DFT results

crystal	case	functional	remark	result
H-covered Ge(111)	reaction Si2Cl6(g) + H* → SiCl3* + SiHCl3(g) (exchange with a surface group; the two bonds swap partners) at a surface Ge atom, 1.25 nm² cell	transition-state theory on HSE06-D3(BJ)//r²SCAN+rVV10 with a ωB97M-V cluster correction	not checked against measurements	log10(rate/s⁻¹) per free site from the gas at 1 Torr, 300 °C -14.8; log10(rate/s⁻¹) per free site from the gas at 1 Torr, 400 °C -12.4; log10(rate/s⁻¹) per free site from the gas at 1 Torr, 500 °C -10.7; log10 of the surface reaction rate constant in s⁻¹, starting from the adsorbed state, at 300 °C -6.4; log10 of the surface reaction rate constant in s⁻¹, starting from the adsorbed state, at 400 °C -3.6; log10 of the surface reaction rate constant in s⁻¹, starting from the adsorbed state, at 500 °C -1.5
bilayer of α-In2Se3-type Al2Se3 (fourfold side down) on α-In2Se3-type Al2Se3 (fourfold side up) in AcBbA CbBaC stacking	sites lettered from the bottom, anions in capitals	DFT (LDA)	not checked against measurements	energy relative to AcBbA BaAcB stacking -1.20 meV per unit cell; vertical distance between the nearest atomic planes of adjacent layers 3.174 Å; interlayer shear mode frequency in the rigid-layer approximation 13.7 cm^-1; wavenumber of the rigid-layer breathing mode 24.6 cm^-1